Computed values

[rev-vdW-DF2] La₃Zn₂ in Immm, No. 71: density of states within about 0.2 eV of the Fermi level = 1.322 states/eV per atom